Computed values

A Zr substitutional on Ti (Zr_Ti) (site 1 of 2) in Ti2NbMo3N6 (R3) (1 in 8) was studied in DFT (r2SCAN), where its lattice constant a equals 4.978 Å, its lattice constant c equals 16.94 Å, its mean distance from the doped site to its 6 nearest neighbours equals 2.228 Å and its change in volume per atom equals 1.126 %. Within TM, Cs2HfCl4Br2 (C2/m) (remark: doubtful: it includes the strain energy of another functional's geometry) is found to have an energy of formation of -2.1 eV per atom. Within DFT (r2SCAN), MgZr3Pt2PdAl2 (Amm2) is found to have a volume of 18 Å³ per atom. Within r2SCAN+D3(BJ), NbV3S12 (P1) is found to have a net moment of 0.2 μB per atom. Fe3O4 (Fd-3m) was studied in HISS, where its largest spin moment on one atom equals 3.385 μB. Experimentally, it has an ordered moment of 3.7 μB (powder, for Fe, 298 K, B (octahedral) site, room temperature uncertain). ScZnIn (P63mc) was studied in hybrid DFT (HSE06), where its density of states within about 0.4 eV of the Fermi level equals 0.204 states/eV per atom. A Na substitutional on Li (Na_Li) in FrLiPo (P4/nmm) (1 in 8) was studied in DSH, where its calculated widest gap near the Fermi level equals 2.467 eV and its calculated gap between filled and empty levels equals 2.467 eV. Within PET-OMat-S (machine-learned potential), a neutral Na vacancy defect (Vac_Na) (site 4 of 5) in Na8Cu5O10 (Cm) (46-atom cell, from the pure elements) is found to have a defect formation energy of 1.5 eV.